{"compound": "GeSi3C3Sn", "space_group": "P3m1", "system": "Al substitutional on Si (next to 1 C), 1 of 12 replaced", "method": "DFT (PBE)", "a [angstrom]": 3.374, "c [angstrom]": 11.60, "avg. dopant–NN distance [angstrom]": 1.914, "per-atom volume change ΔV/V0 [%]": 0.082}